In4Al2NP5 in Pm, no. 6, Ge_P (site 4 of 5), site fraction 1/10 / HSE06 (remark: doubtful) / net spin magnetic moment per cell: 0.250 μB / maximum site-projected spin moment: 0.063 μB
AuCu2Zn, (110) film, about 9 Å thick ({101} on the underlying tetragonal axes), with Ag for the outermost Au / r2SCAN / electron work function: 4.68 eV
CeCo2Ge2 in I4/mmm / r2SCAN (remark: doubtful: it includes the strain energy of another functional's geometry) / E_form: -0.55 eV/atom
CrAl2, (001) slab, roughly 12 angstroms thick / HSEsol / electronic DOS in a window of about ±0.2 eV centered on the Fermi energy: 0.363 states/eV per atom / spin polarisation near the Fermi level: -13.86 % / maximum site-projected spin moment: 3.631 μB
Cd5SeTe4(100) surface in I-4m2, no. 119, 9.1 Å thick film / LDA / ionization potential (IP): 5.52 eV
Rh4Ni3Ge in I4/mmm / r2SCAN (remark: doubtful; without LO-TO splitting) / highest phonon wavenumber at q = 0 (without LO–TO splitting): 247 1/cm
Pt2Se3Te in P2/m, no. 10, neutral V_Se (site 3 of 3), 24 atoms/cell / SCAN+rVV10 / electronic DOS in a window of about ±0.4 eV centered on the Fermi energy: 0.293 states/eV per atom
PdAuAg6 in P-6m2, no. 187 / PBEsol / electronic DOS in a window of about ±0.4 eV centered on the Fermi energy: 0.281 states/eV per atom
FeCoGa2 in P4/mmm, no. 123 / PBEsol+DMFT / maximum long-time d-shell magnetic moment in the paramagnetic phase: 0.561 μB / largest equal-time local magnetic moment of any d shell: 1.801 μB
LaPd4Ag2 in I4/mmm, no. 139, neutral Ag_Pd, 28-atom cell, chemical potentials of the pure elements / HSE06 (remark: doubtful: it includes the strain energy of another functional's geometry) / energy of formation: 0.53 eV
Rb2Pt3S4 in Fmmm, O substituting for S, 1 in 16 / HSE06 / energy of substitution: 0.51 eV
BaPd2SnSb(100) surface in P4/nmm, no. 129, 7.0 Å thick film / HISS (remark: doubtful: it includes the strain energy of another functional's geometry) / surface energy γ: 0.79 J/m2
Nb5Cr4Fe(101) surface in P4/mmm, no. 123, 9.0 Å thick film / HSE06 (remark: doubtful: it includes the strain energy of another functional's geometry) / surface energy γ: 2.00 J/m2
eulytite-type bismuth orthogermanate, Ta_Bi, site fraction 1/8 / HSE12s / calculated widest band gap in the vicinity of the Fermi level: 2.785 eV / calculated ε(lowest unoccupied) − ε(highest occupied): 0.000 eV / net spin magnetic moment per cell: 2 μB / maximum site-projected spin moment: 0.105 μB; vs observed: undoped Bi4Ge3O12 (eulytite, I-43d): band gap = 4.1 eV (298 K, approximate)
ZrPd2Si2 in Cmc21 / PBEsol / E_form: -0.87 eV/atom
cotunnite HfO2 in Pnma, Na substituting for Hf, 1 in 8 / r²SCAN+D3(BJ) / energy of substitution: 11.49 eV